Task: estimate the HSE result for tetragonal Al7MgSr2 (P-4m2, No. 115) (same cell size and shape as MgLa2Al7).
Answer: calculated band-gap energy 0.00 eV

Task: estimate the r²SCAN result for MnP-type vanadium monosulfide (under +0.75% shear between [001] and [100]) (remark: without LO-TO splitting).
Answer: maximum zone-center phonon frequency (no LO-TO splitting) 408 cm⁻¹

Task: estimate the DFT-LDA result for tetragonal HfN2STi (I4mm, No. 107) (under biaxial strain of +0.5% in the (001) plane).
Answer: calculated band-gap energy 0.52 eV

Q: What does DFT-LDA give for trigonal Ca2SrTe3 (P-3m1, No. 164)?
A: The effective mass of electrons is 0.31 m0.

Q: What does rev-vdW-DF2 give for alpha-As2Te3 (C2/m)?
A: The enthalpy of formation is -0.02 eV atom⁻¹.
Experimentally, it has a formation enthalpy of -9 kcal/mol (298 K).

Q: What does GGA-PBEsol give for monoclinic CoGa2Ru (C2/m, No. 12)?
A: The highest Γ-point phonon frequency of the simulation cell is 290.7 cm⁻¹.

Task: estimate the HSEsol result for Ru5Cu3 (P-6m2).
Answer: N(E) within ~0.2 eV of EF 0.539 states/eV per atom

Task: estimate the optB88-vdW result for monoclinic Ca3PbSn2Te6 (C2/m, No. 12).
Answer: enthalpy of formation -1.06 eV atom⁻¹

Task: estimate the r²SCAN result for tetragonal As5BGa4 (I-4m2, No. 119) (uniaxial strain ∥ [100]: -1%).
Answer: wavenumber of the lowest-lying optical phonon at the Brillouin zone centre (negative if imaginary) 64.53 cm⁻¹

Q: What does r²SCAN give for tetragonal GeNbRu4Zn2 (P4/mmm, No. 123)?
A: The enthalpy of formation is -0.28 eV atom⁻¹.

Task: estimate the GGA-PBEsol result for orthorhombic ordered Hf0.75Ti0.25Ir (Imm2, No. 44) (under biaxial strain of -1.5% in the (100) plane).
Answer: wavenumber of the lowest-lying optical phonon at the Brillouin zone centre (negative if imaginary) 65.94 cm⁻¹

Q: What does GGA-PBEsol give for tetragonal AgSnTiZn (P4mm, No. 99)?
A: The volume is 17.4 A^3/atom.

Q: What does GGA-PBEsol give for CsGeTeS2 (P1)?
A: The calculated band-gap energy is 1.02 eV.

Q: What does r²SCAN give for tetragonal AlNaO4Zr (I-4, No. 82) (remark: without LO-TO splitting)?
A: The maximum zone-center phonon frequency (no LO-TO splitting) is 837 cm⁻¹.

Q: What does HSE give for Ti2TaV3C4 (C2)?
A: The enthalpy of formation is -0.78 eV atom⁻¹.

Task: estimate the GGA-PBEsol result for chalcopyrite ZnSiP2 (I-42d) (-1% uniaxial strain along [110]).
Answer: strain energy per atom 0.841 meV per atom and uniaxial stress σ (positive in tension) -1.446 GPa